According to harmonic transition-state theory on rev-vdW-DF2, the reaction Ru(chd)* → Ru(cyclo[CH2CHCHCHCHCH])* + H* on Ru(10-15) (chd: 1,3-cyclohexadiene) (remark: this method missed its lab check on barriers) has a log10 of the forward rate constant in s⁻¹ at 200 °C of 10.6, a log10 of the forward rate constant in s⁻¹ at 300 °C of 11.0, a log10 of the forward rate constant in s⁻¹ at 400 °C of 11.3 and a log10 of the reverse rate constant in s⁻¹ at 300 °C, per site at unit coverages of 6.3. According to harmonic transition-state theory on rev-vdW-DF2, MoO2Br2* + Al* -> MoO2Br* + AlBr* on Mo (110) (remark: this method missed its lab check on barriers; close to its periodic image, so may depend on the cell's size) has a log10 of the forward rate constant in s⁻¹ at 200 °C, per site at unit coverages of 3.2, a log10 of the forward rate constant in s⁻¹ at 300 °C, per site at unit coverages of 4.9, a log10 of the forward rate constant in s⁻¹ at 400 °C, per site at unit coverages of 6.1 and a log10 of the reverse rate constant in s⁻¹ at 300 °C, per site at unit coverages of 7.2. According to harmonic transition-state theory on RPBE//rev-vdW-DF2, the reaction SiCl2SiCl3* → SiCl3* + SiCl2* on Si-terminated tetragonal MoSi2(112) precovered with 7.3 N per nm² (1.24 nm² cell) (remark: the surface itself rearranges; the layer has a lower arrangement that the search missed; may include a further rebuilding of the surface; a lower path, on which other bonds change too, may exist) has a log10 of the forward rate constant in s⁻¹ at 200 °C of -6.5, a log10 of the forward rate constant in s⁻¹ at 300 °C of -3.2 and a log10 of the forward rate constant in s⁻¹ at 400 °C of -0.8. According to harmonic transition-state theory on r2SCAN+rVV10//rev-vdW-DF2, the reaction CH2CCH* → CH2C* + CH* on Cu(111) (remark: the same calculation in rev-vdW-DF2 missed its lab check on barriers) has a log10 of the forward rate constant in s⁻¹ at 200 °C of -4.8, a log10 of the forward rate constant in s⁻¹ at 300 °C of -1.8, a log10 of the forward rate constant in s⁻¹ at 400 °C of 0.3 and a log10 of the reverse rate constant in s⁻¹ at 300 °C, per site at unit coverages of 9.6. According to harmonic transition-state theory on optB88-vdW//rev-vdW-DF2, the reaction AlI3* → AlI2* + I* on Al-terminated Al3Ta(110) (remark: the same calculation in rev-vdW-DF2 missed its lab check on barriers) has a log10 of the forward rate constant in s⁻¹ at 200 °C of 9.3, a log10 of the forward rate constant in s⁻¹ at 300 °C of 9.8, a log10 of the forward rate constant in s⁻¹ at 400 °C of 10.2, a log10 of the reverse rate constant in s⁻¹ at 300 °C, per site at unit coverages of 11.7 and a log10 of the reactive sticking probability at 300 °C of 0.0. At the harmonic transition-state theory on optB88-vdW//rev-vdW-DF2 level, SiCl* → Cl* + Si* on Ir(111) (remark: the same calculation in rev-vdW-DF2 missed its lab check on barriers) shows a log10 of the forward rate constant in s⁻¹ at 200 °C of 3.1, a log10 of the forward rate constant in s⁻¹ at 300 °C of 4.8, a log10 of the forward rate constant in s⁻¹ at 400 °C of 6.0 and a log10 of the reverse rate constant in s⁻¹ at 300 °C, per site at unit coverages of 10.1. According to harmonic transition-state theory on r2SCAN+rVV10//rev-vdW-DF2, the reaction RhCp(CO)2* → Rh(CO)2* + (Cp)* on Rh(111) precovered with 10.2 O per nm² (1.57 nm² cell) (remark: the same calculation in rev-vdW-DF2 missed its lab check on clean surfaces' barriers; the barrier may be far too high, as the path may not begin at the reactant's lowest pose; DFT didn't follow the whole path; the slab's lower magnetic state isn't used; may be too fast, as any rise to the separated fragments isn't counted) has a log10 of the forward rate constant in s⁻¹ at 200 °C of -12.8, a log10 of the forward rate constant in s⁻¹ at 300 °C of -8.4, a log10 of the forward rate constant in s⁻¹ at 400 °C of -5.3 and a log10 of the reactive uptake coefficient at 300 °C, excluding site blocking by the layer of -1.7. At the harmonic transition-state theory on rev-vdW-DF2 level, the reaction COOH* → CO2* + H* on Al-terminated γ-TiAl(110) (remark: this method missed its lab check on barriers) shows a log10 of the forward rate constant in s⁻¹ at 200 °C of 8.1, a log10 of the forward rate constant in s⁻¹ at 300 °C of 9.0, a log10 of the forward rate constant in s⁻¹ at 400 °C of 9.6 and a log10 of the reverse rate constant in s⁻¹ at 300 °C, per site at unit coverages of -1.0. According to harmonic transition-state theory on RPBE//rev-vdW-DF2, the reaction CH3C(CH3)NCCH2* → CH3C(CH2)NCCH2* + H* on Si-terminated NiSi2(111) has a log10 of the forward rate constant in s⁻¹ at 200 °C of 3.8, a log10 of the forward rate constant in s⁻¹ at 300 °C of 5.2, a log10 of the forward rate constant in s⁻¹ at 400 °C of 6.2 and a log10 of the reverse rate constant in s⁻¹ at 300 °C, per site at unit coverages of 6.0. At the harmonic transition-state theory on optB88-vdW//rev-vdW-DF2 level, the carbon-depositing step CHC* → CH* + C* on silicon-terminated Mo5Si3(110) (remark: the same calculation in rev-vdW-DF2 missed its lab check on barriers; the barrier may be far too high, as the path may not begin at the reactant's lowest pose) shows a log10 of the forward rate constant in s⁻¹ at 200 °C of -5.5, a log10 of the forward rate constant in s⁻¹ at 300 °C of -2.3, a log10 of the forward rate constant in s⁻¹ at 400 °C of -0.1 and a log10 of the reverse rate constant in s⁻¹ at 300 °C, per site at unit coverages of 0.5. According to harmonic transition-state theory on optB88-vdW//rev-vdW-DF2, the step from SiH4* + F* to SiH3* + HF* on the C49-TiSi2(021) slab terminated by silicon (axes chosen so that b > c > a) (remark: the same calculation in rev-vdW-DF2 missed its lab check on barriers; a lower path, on which other bonds change too, may exist) has a log10 of the forward rate constant in s⁻¹ at 200 °C, per site at unit coverages of -1.5, a log10 of the forward rate constant in s⁻¹ at 300 °C, per site at unit coverages of 1.1, a log10 of the forward rate constant in s⁻¹ at 400 °C, per site at unit coverages of 2.9 and a log10 of the reverse rate constant in s⁻¹ at 300 °C, per site at unit coverages of 4.7. At the harmonic transition-state theory on rev-vdW-DF2 level, TaCl* + H* → Ta* + HCl* on the silicon-terminated (10-12) surface of TaSi2 (remark: this method missed its lab check on barriers) shows a log10 of the forward rate constant in s⁻¹ at 200 °C, per site at unit coverages of -18.3, a log10 of the forward rate constant in s⁻¹ at 300 °C, per site at unit coverages of -12.8, a log10 of the forward rate constant in s⁻¹ at 400 °C, per site at unit coverages of -9.0 and a log10 of the reverse rate constant in s⁻¹ at 300 °C, per site at unit coverages of 9.8. According to harmonic transition-state theory on rev-vdW-DF2, CH2CH* dissociation into CH2* and CH* on the Ni/Si-terminated NiSi(111) surface (remark: this method missed its lab check on barriers; the barrier may be too low, as DFT didn't follow the whole path) has a log10 of the forward rate constant in s⁻¹ at 200 °C of -6.3, a log10 of the forward rate constant in s⁻¹ at 300 °C of -2.9, a log10 of the forward rate constant in s⁻¹ at 400 °C of -0.5 and a log10 of the reverse rate constant in s⁻¹ at 300 °C, per site at unit coverages of -0.2. At the harmonic transition-state theory on r2SCAN+rVV10//rev-vdW-DF2 level, the reaction TiBr4* + H* → TiBr3* + HBr* on Al-terminated Al3Ti(110) (remark: the same calculation in rev-vdW-DF2 missed its lab check on barriers; may include the slab's own magnetism; the program warned about an electronic state; only an estimate, as no saddle converged) shows a log10 of the forward rate constant in s⁻¹ at 200 °C, per site at unit coverages of -3.7, a log10 of the forward rate constant in s⁻¹ at 300 °C, per site at unit coverages of -0.6, a log10 of the forward rate constant in s⁻¹ at 400 °C, per site at unit coverages of 1.6 and a log10 of the reverse rate constant in s⁻¹ at 300 °C, per site at unit coverages of 11.8. According to harmonic transition-state theory on optB88-vdW//rev-vdW-DF2, the reaction AlHF2* → AlF2* + H* on Al/Ir-terminated IrAl(110) (remark: the same calculation in rev-vdW-DF2 missed its lab check on barriers; a bond is so stretched that an adsorbate may be little more than its pieces) has a log10 of the forward rate constant in s⁻¹ at 200 °C of 11.4, a log10 of the forward rate constant in s⁻¹ at 300 °C of 11.7 and a log10 of the forward rate constant in s⁻¹ at 400 °C of 12.0. At the harmonic transition-state theory on r2SCAN+rVV10//rev-vdW-DF2 level, the reaction SiH4* + Br* → SiH3* + HBr* on Si-terminated Mo3Si(110) (remark: the same calculation in rev-vdW-DF2 missed its lab check on barriers) shows a log10 of the forward rate constant in s⁻¹ at 200 °C, per site at unit coverages of -2.7, a log10 of the forward rate constant in s⁻¹ at 300 °C, per site at unit coverages of 0.0, a log10 of the forward rate constant in s⁻¹ at 400 °C, per site at unit coverages of 2.0 and a log10 of the reverse rate constant in s⁻¹ at 300 °C, per site at unit coverages of 8.3. According to harmonic transition-state theory on r2SCAN+rVV10//rev-vdW-DF2, SiCl3N(C(CH3)(NCH(CH3)2))(CH(CH3)2)* dissociation on Si-terminated CoSi2(111) (forming SiCl2N(C(CH3)(NCH(CH3)2))(CH(CH3)2)* + Cl*) (remark: the same calculation in rev-vdW-DF2 missed its lab check on barriers; a lower, chelated state may have been missed) has a log10 of the forward rate constant in s⁻¹ at 200 °C of 0.7, a log10 of the forward rate constant in s⁻¹ at 300 °C of 2.7 and a log10 of the forward rate constant in s⁻¹ at 400 °C of 4.2. At the harmonic transition-state theory on RPBE//rev-vdW-DF2 level, the reaction cyclo[CCCHCHCH]* → cyclo[CCCCHCH]* + H* on Al-terminated RuAl(100) shows a log10 of the forward rate constant in s⁻¹ at 200 °C of -8.4, a log10 of the forward rate constant in s⁻¹ at 300 °C of -4.6, a log10 of the forward rate constant in s⁻¹ at 400 °C of -1.8 and a log10 of the reverse rate constant in s⁻¹ at 300 °C, per site at unit coverages of 5.8. According to harmonic transition-state theory on RPBE//rev-vdW-DF2, the Ni(CH2CHCH2)2* → Ni(CH2CHCH2)* + CH2CHCH2* reaction on nickel-terminated δ-Ni2Si(100) (axes b < a < c) has a log10 of the forward rate constant in s⁻¹ at 200 °C of 11.8, a log10 of the forward rate constant in s⁻¹ at 300 °C of 12.0, a log10 of the forward rate constant in s⁻¹ at 400 °C of 12.2, a log10 of the reverse rate constant in s⁻¹ at 300 °C, per site at unit coverages of 5.7 and a log10 of the reactive sticking probability at 300 °C of 0.0. According to harmonic transition-state theory on optB88-vdW//rev-vdW-DF2, the reaction Al(Me-amd)* → Al* + Me-amd* on Al-terminated θ-CuAl2(001) precovered with 8.2 N per nm² (1.46 nm² cell, Me-amd: N,N'-dimethylacetamidinate) (remark: the same calculation in rev-vdW-DF2 missed its lab check on clean surfaces' barriers; the surface itself rearranges; the saddle has no imaginary mode on a rigid slab; the search may have missed a lower arrangement of the layer; may include a further rebuilding of the surface; the barrier may be too low, as DFT didn't follow the whole path; DFT didn't follow the whole path) has a log10 of the forward rate constant in s⁻¹ at 200 °C of 0.3, a log10 of the forward rate constant in s⁻¹ at 300 °C of 2.1 and a log10 of the forward rate constant in s⁻¹ at 400 °C of 3.3. At the harmonic transition-state theory on r2SCAN+rVV10//rev-vdW-DF2 level, Nb(CH3)2Cl* dissociation to Nb(CH3)Cl* + CH3* on NbSi2(10-12)-Si (remark: the same calculation in rev-vdW-DF2 missed its lab check on barriers; the surface itself rearranges) shows a log10 of the forward rate constant in s⁻¹ at 200 °C of 6.4, a log10 of the forward rate constant in s⁻¹ at 300 °C of 7.5 and a log10 of the forward rate constant in s⁻¹ at 400 °C of 8.3. According to harmonic transition-state theory on RPBE//rev-vdW-DF2, H elimination from cyclo[CH2CH2CH2CH2CH2CH]* to give cyclo[CH2CH2CH2CH2CHCH]* + H* on the Si-terminated (112) face of tetragonal WSi2 has a log10 of the forward rate constant in s⁻¹ at 200 °C of -4.4, a log10 of the forward rate constant in s⁻¹ at 300 °C of -1.4, a log10 of the forward rate constant in s⁻¹ at 400 °C of 0.8 and a log10 of the reverse rate constant in s⁻¹ at 300 °C, per site at unit coverages of 0.8. At the harmonic transition-state theory on r2SCAN+rVV10//rev-vdW-DF2 level, on Ni(111), the step BH2OC(CH3)(CHC(CH3)(O))(a) → acac(a) + BH2(a) (acac: acetylacetonate) (remark: the same calculation in rev-vdW-DF2 missed its lab check on barriers) shows a log10 of the forward rate constant in s⁻¹ at 200 °C of 4.7, a log10 of the forward rate constant in s⁻¹ at 300 °C of 6.2, a log10 of the forward rate constant in s⁻¹ at 400 °C of 7.3, a log10 of the reverse rate constant in s⁻¹ at 300 °C, per site at unit coverages of 8.2 and a log10 of the reactive sticking probability at 300 °C of 0.0. According to harmonic transition-state theory on optB88-vdW//rev-vdW-DF2, CH3CHNCH3* → CH3CNCH3* + H* on Al/Ni-terminated NiAl(110) (remark: the same calculation in rev-vdW-DF2 missed its lab check on barriers) has a log10 of the forward rate constant in s⁻¹ at 200 °C of 5.7, a log10 of the forward rate constant in s⁻¹ at 300 °C of 6.6, a log10 of the forward rate constant in s⁻¹ at 400 °C of 7.3, a log10 of the reverse rate constant in s⁻¹ at 300 °C, per site at unit coverages of 7.1 and a log10 of the reactive sticking probability at 300 °C of -1.1. At the harmonic transition-state theory on r2SCAN+rVV10//rev-vdW-DF2 level, the reaction Ta((CH3)3CN)N* → TaN* + (CH3)3CN* on N-terminated ε-TaN(10-11) (remark: the same calculation in rev-vdW-DF2 missed its lab check on barriers; no saddle, and the path may rise further) shows a log10 of the forward rate constant in s⁻¹ at 200 °C of -1.7, a log10 of the forward rate constant in s⁻¹ at 300 °C of 0.7, a log10 of the forward rate constant in s⁻¹ at 400 °C of 2.4 and a log10 of the reverse rate constant in s⁻¹ at 300 °C, per site at unit coverages of -1.0. At the harmonic transition-state theory on optB88-vdW//rev-vdW-DF2 level, Al–Cl bond cleavage in Al(N(CH3)2)Cl2* yielding Al(N(CH3)2)Cl* and Cl* on the Al/Co termination of CoAl(110) (remark: the same calculation in rev-vdW-DF2 missed its lab check on barriers) shows a log10 of the forward rate constant in s⁻¹ at 200 °C of 12.0, a log10 of the forward rate constant in s⁻¹ at 300 °C of 12.1, a log10 of the forward rate constant in s⁻¹ at 400 °C of 12.2, a log10 of the reverse rate constant in s⁻¹ at 300 °C, per site at unit coverages of 9.9 and a log10 of the reactive sticking probability at 300 °C of 0.0. According to harmonic transition-state theory on rev-vdW-DF2, the dissociation of adsorbed HCN into adsorbed CN and H on Mo/N-terminated β-Mo2N(001) (remark: this method missed its lab check on barriers) has a log10 of the forward rate constant in s⁻¹ at 200 °C of 11.0, a log10 of the forward rate constant in s⁻¹ at 300 °C of 11.3, a log10 of the forward rate constant in s⁻¹ at 400 °C of 11.6, a log10 of the reverse rate constant in s⁻¹ at 300 °C, per site at unit coverages of 8.1 and a log10 of the reactive sticking probability at 300 °C of 0.0. According to harmonic transition-state theory on optB88-vdW//rev-vdW-DF2, the reaction Ti(CH3)(Cp)* → Ti(CH3)* + (Cp)* on N/Ti-terminated TiN(100) (remark: the same calculation in rev-vdW-DF2 missed its lab check on barriers; only an estimate, as no saddle converged) has a log10 of the forward rate constant in s⁻¹ at 200 °C of -12.0, a log10 of the forward rate constant in s⁻¹ at 300 °C of -7.5, a log10 of the forward rate constant in s⁻¹ at 400 °C of -4.4 and a log10 of the reverse rate constant in s⁻¹ at 300 °C, per site at unit coverages of 7.8. At the harmonic transition-state theory on RPBE//rev-vdW-DF2 level, SiF2I* → SiF2* + I* on Co/Si-terminated CoSi(100) shows a log10 of the forward rate constant in s⁻¹ at 200 °C of 11.3, a log10 of the forward rate constant in s⁻¹ at 300 °C of 11.6, a log10 of the forward rate constant in s⁻¹ at 400 °C of 11.8 and a log10 of the reverse rate constant in s⁻¹ at 300 °C, per site at unit coverages of 11.7. At the harmonic transition-state theory on rev-vdW-DF2 level, WO2Cl2_ads + AlH3_ads → AlH3Cl_ads + WO2Cl_ads over W(110) (remark: this method missed its lab check on barriers; a pose with a barely broken bond is lower) shows a log10 of the forward rate constant in s⁻¹ at 200 °C, per site at unit coverages of 0.9, a log10 of the forward rate constant in s⁻¹ at 300 °C, per site at unit coverages of 2.9 and a log10 of the forward rate constant in s⁻¹ at 400 °C, per site at unit coverages of 4.4.